Calculated properties

At the DFT-r2SCAN level, InSbO4 (Cmcm) shows an average volume per atom of 14.5 Å³ per atom. According to r2SCAN+rVV10, Ti3TaNi2 (Fmm2) has an electronic DOS in a window of about ±0.2 eV centered on the Fermi energy of 1.025 states/eV per atom. According to DFT-HSE06, CaTiSb₂ (R3m) has an average volume per atom of 26.4 Å³ per atom. At the PBEsol+DMFT level, ordered Ba₀.₅Ca₀.₅Mo₂O₄ (Amm2) (uniaxial strain ∥ [001]: +3.6%) shows a maximum long-time d-shell magnetic moment in the paramagnetic phase of 0.815 μ_B, a largest instantaneous d-shell magnetic moment of 1.744 μ_B and a quasiparticle mass enhancement of 3.107. According to DFT-HSE06, ordered LaAl₀.₂₅Ga₀.₇₅ (Cm) ((001) biaxial strain, ε = +1%) has a computed band-gap energy of 0.00 eV. According to PET-OMat-S (machine-learned potential), BaSrPdAg (Amm2) ((001) biaxial strain, ε = -2%) has an elastic strain energy of 3.998 meV atom⁻¹ and an average in-plane stress (σ_xx + σ_yy)/2 (tensile > 0) of -1.008 GPa. At the DFT (LDA) level, ordered Cs₀.₅RbNa₁.₅As (R3̄m) shows a frequency of the highest optical mode at Γ in the computed cell of 287.0 cm^-1. At the r2SCAN-L level, ZrAgZn₂ (Fm3̄m) (remark: doubtful: it includes the strain energy of another functional's geometry) shows a formation energy per atom of -0.15 eV atom⁻¹. According to HSE12s, TiNb2N (P4/nmm) has a computed band-gap energy of 0.00 eV. According to DFT-r2SCAN, K₂LiSb (F4̄3m) has a computed band-gap energy of 1.71 eV. According to DFT-PBEsol, MgPbF₆ (Fm3̄m) has a lowest zone-center optical phonon frequency (negative if imaginary) of -54.18 cm^-1, an orientationally averaged electronic relative permittivity ε_r,∞ of 2.172, an orientationally averaged refractive index in the long-wavelength limit of 1.474 and a Δn (n_e − n_o) of 0.000. According to DFT (LDA), ordered Mg₀.₅Zn₀.₅Se (P3m1) has an average volume per atom of 23.4 Å³ per atom. According to SevenNet-0 (machine-learned potential), In3SbTe2 (Immm) (at 0.5 GPa) (remark: without LO-TO splitting) has a maximum zone-center phonon frequency (no LO-TO splitting) of 91 cm^-1. At the DFT (LDA) level, VFeBi (P6₃/mmc) (remark: doubtful) shows an average volume per atom of 14.9 Å³ per atom. At the SCAN+rVV10 level, Ta₃In (Cmmm) shows a formation energy per atom of 0.05 eV atom⁻¹. According to DFT-PBEsol, Au₂In₇Sn (P1) has an average volume per atom of 24.3 Å³ per atom. According to DFT-r2SCAN, KCaClBr₂ (Cmcm) has a m_e* of 0.77 m_0. At the PET-MAD-S 1.6+D3(BJ) (machine-learned potential) level, SrRu₂O₆ (P3̄1m) ((0001) biaxial strain, ε = -3%) shows a lowest zone-center optical phonon frequency (negative if imaginary) of 104.3 cm^-1. At the PBEsol+D3 level, CuSiSO₂ (Pmc2₁) (at 4 gigapascals) shows an electronic DOS in a window of about ±0.2 eV centered on the Fermi energy of 0.439 states/eV per atom. At the DFT-r2SCAN level, Mn2Fe (C2/c) shows a lowest zone-center optical phonon frequency (negative if imaginary) of 126.1 cm^-1. According to PET-OMat-S (machine-learned potential), NbRhCo₄ (F4̄3m) has an arithmetic mean of the Voigt and Reuss shear moduli of 85.21 GPa, a Hill Young's modulus E_H of 223.3 GPa, a C11 of 307.8 GPa, a C12 of 140.7 GPa, a C44 of 86.34 GPa and a Hill-averaged Poisson ratio of 0.310. At the HISS level, Ti₃AuN (Pm3̄m) ((001) biaxial strain, ε_∥ = +3%, ε_⊥ = 0) (remark: doubtful) shows an average in-plane stress (σ_xx + σ_yy)/2 (tensile > 0) of 8.331 GPa. At the SOGGA level, FePt2Cd (P4/mmm) shows a net magnetic moment μ of 0.87 μB per atom. According to DFT-r2SCAN, InGaAl4P2As4 (Cm) (+2% biaxial strain in the (100) plane) has a lowest zone-center optical phonon frequency (negative if imaginary) of 72.54 cm^-1, an orientationally averaged electronic relative permittivity ε_r,∞ of 8.950 and an orientationally averaged refractive index in the long-wavelength limit of 2.992. At the DFT-r2SCAN level, Ba₃GeSe₅ (I4/mcm) shows a m_e* of 0.56 m_0. At the DFT-r2SCAN level, B4N2PAs (R3m) (+0.8% uniaxial strain along [11-20]) shows an average volume per atom of 9.3 Å³ per atom. At the DFT-HSE06 level, MgSn5 (P-6m2) shows a formation energy per atom of 0.11 eV atom⁻¹. According to PET-OMat-S (machine-learned potential), Fe8Co2GaSn (I4/mmm) has a shear sound speed (polycrystalline) of 2.776 km s⁻¹ and a Debye temperature Θ_D from the average sound velocity of 397.8 K. According to SevenNet-0 (machine-learned potential), Ag₂ZnBr₄ (I4̄) has an average volume per atom of 31.6 Å³ per atom. According to DFT-r2SCAN, ordered HgS₀.₆Se₀.₂Te₀.₂ (R3m) has a formation energy per atom of -0.20 eV atom⁻¹. According to DFT-r2SCAN, Mg₄ScAg₃ (Im3̄m) has a density of 4.984 g/cm3, a nearest-neighbor distance averaged over all atoms of 2.932 Å, a cell length a of 6.771 Å, a mean separation ⟨d⟩ between scandium and its 8 closest neighbors of 2.932 Å and a mean separation ⟨d⟩ between silver and its 8 closest neighbors of 2.932 Å. At the PBEsol+DMFT level, Heusler HfNi₂Al (Fm3̄m) shows a computed band-gap energy of 0.00 eV. In experiments on it, the band gap is 0 eV (Heusler, a metal, no gap).